Simulation summary

We ran HSEsol on In4AlGaAs4Sb2 (C2) (remark: doubtful: it includes the strain energy of another functional's geometry) and found that its energy relative to the composition-weighted average of In2AlAs2Sb and In2GaAs2Sb in their Imm2 forms is 0.642 meV/atom.